Calculated properties

When high quartz (SiO<sub>2</sub>) is calculated with PBE+D3(BJ) (remark: doubtful: it includes the strain energy of another functional's geometry), the energy difference ΔE with respect to the P1 phase is -42.89 meV atom⁻¹.